Calculations on bromine incorporated on the selenium sublattice (next to 2 Hf and 1 Pt) in HfPtS2Se2 (space group Pm, monoclinic) (1 in 8) with r²SCAN+D3(BJ) (remark: doubtful) yield a net spin magnetization integrated over the cell of 0.332 Bohr magnetons and a largest atomic spin magnetic moment of 0.137 Bohr magnetons.
With PBE+D3(BJ), we obtain for Pb substituting for Ga in InGaO3 (space group R32) (1 in 8) (remark: doubtful) a net spin magnetization integrated over the cell of 0.481 Bohr magnetons and a largest atomic spin magnetic moment of 0.115 Bohr magnetons.
With GGA-PBEsol, we obtain for selenium incorporated on the chlorine sublattice in monoclinic KO3Cl (1 in 8) a net spin magnetization integrated over the cell of 1 Bohr magnetons and a largest atomic spin magnetic moment of 0.193 Bohr magnetons.
Calculations on Ge substituting for P (next to 1 Al and 3 In) in InAlPAs (space group R3m) (1 in 8) with DFT-LDA (remark: doubtful: the moment doesn't fit the electron count, so bands are partly filled on this k-mesh) yield a net spin magnetization integrated over the cell of 0.514 Bohr magnetons and a largest atomic spin magnetic moment of 0.136 Bohr magnetons.